Ti6Ga2O (Fm-3m), (111) surface, 18.5 Å film by GGA-PBEsol => surface energy γ 2.41 J/m²
Ni2PdPtFe2(101) surface (P4/mmm, No. 123), 10.2 Å film by r2SCAN+rVV10 (remark: doubtful: it includes the strain energy of another functional's geometry) => surface energy γ 2.36 J/m²
AlAg8(001) surface (I4/mmm, No. 139), 4.1 Å film by HISS (remark: doubtful: it includes the strain energy of another functional's geometry) => surface energy γ 0.94 J/m²
Ag3MgCa4 (P4/mmm, No. 123), Li at the Ag position (Li_Ag) (site 2 of 3), 1 in 12 by r²SCAN => ΔE_sub 0.39 eV
ZrBi2CaO6 (R3, No. 146), neutral Zr on the Bi site (Zr_Bi) (site 2 of 2), 30-atom cell by WC => net magnetic moment of the simulation cell (spin only) 1 μ_B
AlGa4Sb5(100) surface (I-4, No. 82), 19.4 Å film by HISS => theoretical band-gap energy 1.36 eV; vs measured: Al0.2Ga0.8Sb (alloy, F-43m): band gap = 0.94 eV (300 K, cast ingot, p-type 8.6e17 to 2.8e18 cm-3, optical)
V2NiS4(010) surface (C2/m, No. 12), 6.3 Å film by r²SCAN => average distance from each atom to its closest neighbor 2.218 Å, film thickness t from the outermost nuclear positions 5.315 Å, min. internuclear distance 2.148 Å
L12 Ni3Ge (Pm-3m), Rh substituting for Ge, 1 in 8 by r²SCAN => DOS within ~0.4 eV of EF 0.946 states/eV per atom
PtLa8As3Te4 (R-3m, No. 166), Se at the Te position (Se_Te) (site 1 of 2), 1 in 8 by GGA-PBEsol => DOS within ~0.4 eV of EF 0.589 states/eV per atom
CsTlF2 (C2/m), (001) surface, 10.8 Å film by LDA => ionisation energy 5.71 eV
Al6CoFe5 (Cmmm, No. 65) by GGA-PBEsol => volume 11.5 Å³/atom
Ti3AsSe3 (P63/m, No. 176) by r2SCAN+rVV10 => DOS within ~0.4 eV of EF 0.653 states/eV per atom